compound & case & method & remark & result \\
\hline
amorphous SiO$_{2}$ with 1.4 × 10¹⁴ free OH groups/cm² & etch step (*O)2SiF2 + HF(g) + H2O(g) → (*O)SiF3 + *OH + H2O(g) (HF breaking the Si-O back bond, with H2O as the proton's relay; once the site has reacted with 1 HF), Si center, neighbors before reaction F (1.58 Å), F (1.58 Å), O (1.59 Å) and O (1.61 Å), scission of the 1.61 Å bond, 1.45 nm² cell & HSE06-D3(BJ)//r2SCAN+rVV10 with a ωB97M-V cluster correction & not checked against measurements; one patch of a glass that a learned potential made; one site of one small amorphous model; other bonds change too; the surface is metastable, as it has a lower form & relative energy of the separated products (separated reactants = 0) -0.87 eV; desorption energy E$_{des}$ of the volatile product 0.55 eV \\
surface reaction PtF(ads) → Pt(ads) + F(ads) on Pt(111) & - & RPBE//rev-vdW-DF2 & this method puts whole depositions too far uphill & reaction energy with each species adsorbed separately 1.07 eV \\